First-principles data

We ran HSE06 on r2SCAN geometries (VASP) on Fe_In at the (111) intrinsic stacking fault in indium monophosphide [F-43m, No. 216] (charge state 0) (remark: not checked against measurements) and found that its segregation energy at the site closest to the fault plane (negative = bound) is -0.006 eV and its E<sub>seg</sub> at the most stable site near the fault, negative for binding is -0.008 eV.

We ran PBEsol on r2SCAN geometries on B_C at the (110) APB in carborundum [F-43m, No. 216] (translated along the interface relative to the ideal geometry, total charge -1) (remark: not checked against measurements; the reference site may not be converged) and found that its segregation energy at the site closest to the fault plane (negative = bound) is -1.049 eV.